compound; space group; case; method; result
CaYCu3; Cmcm; wavelength: 633, thickness: 10; DFT-r2SCAN; "b* component in CIE L*a*b* color space 15; metric chroma (C*) 15; flat-surface absorptance averaged over the solar spectrum 30 %; T_vis (daylight, 10 nm thick film) 46 %; width of the spectral range with hyperbolic behavior 0.00 eV; ΔR between polarizations at 633 nm 12 points"
Sc4RhIn; F-43m; wavelength: 633, thickness: 10; DFT-PBEsol; "b* component in CIE L*a*b* color space 6; metric chroma (C*) 6; flat-surface absorptance averaged over the solar spectrum 43 %; T_vis (daylight, 10 nm thick film) 24 %; width of the spectral range with hyperbolic behavior 0.00 eV; ΔR between polarizations at 633 nm 0 points"
Mn2Fe5Al; I4/mmm; wavelength: 633, thickness: 10; DFT-r2SCAN; "b* component in CIE L*a*b* color space 7; metric chroma (C*) 7; flat-surface absorptance averaged over the solar spectrum 38 %; T_vis (daylight, 10 nm thick film) 17 %; width of the spectral range with hyperbolic behavior 0.00 eV; ΔR between polarizations at 633 nm 7 points"
Ba3Ru2O9; R-3m; wavelength: 633, thickness: 10; DFT-r2SCAN; "b* component in CIE L*a*b* color space -5; metric chroma (C*) 7; flat-surface absorptance averaged over the solar spectrum 73 %; T_vis (daylight, 10 nm thick film) 58 %; spectrally averaged (400–700 nm) volume-normalised absorption of a small nanosphere in water 13.1 μm² per μm³; spectrally averaged (700–1350 nm) volume-normalised absorption of a small nanosphere in water 6.7 μm² per μm³"